Calculated properties

Ca2Pt2Ge in C2/c, r2SCAN structure, axes b < c < a / r²SCAN+SOC + Boltzmann transport with a constant mean free path (remark: the same calculation in r2SCAN missed its lab check; the mean Hall coefficient's sign depends on the scattering that is assumed; so anisotropic that a polycrystal's value can lie far from the mean) / orientationally averaged weak-field ordinary Hall coefficient at 295 K -1.21 ×10⁻¹⁰ m³/C
bare Ru(0001) surface, surface Ru atom (bonded to 9 Ru, and to C of the adsorbate; 0.1 Å above the adsorbate-free surface's top heavy atom; one of 2 alike) beside intact adsorbed W(CO)6, areal coverage of 0.99 per square nanometer / RPBE ΔSCF on r²SCAN+rVV10 geometries (remark: its lab check passed, but had no case like this; at best metastable, as a reacted form is lower) / BE(Ru 3d5/2) relative to the Fermi edge with single-line experimental calibration 279.70 eV / Ru 3d5/2 chemical shift referenced to the substrate's own Ru 3d5/2 line -0.30 eV
N vacancy with added H near the interface of pseudomorphic Al0.25Ga0.75N on GaN(0001), distance from interface 1 1.6 Å, within GaN, (0001) Ga-face in contact with Al0.25Ga0.75N / DFT-HSE06 (remark: one site in one model; a metastable level; its depth differs with its charge; this method missed its lab check) / thermodynamic charge-state transition energy (+1/0) from the valence band top of GaN 2.05 eV
the gas-phase reaction TiI(OMe)3 → Ti(OMe)3 + I / a collision-limit estimate on PBE0-D3(BJ) (remark: not checked against measurements) / log10(k∞,max/s⁻¹) at 200 °C -11.6 / log10(k∞,max/s⁻¹) at 300 °C -6.4 / log10(k∞,max/s⁻¹) at 400 °C -2.7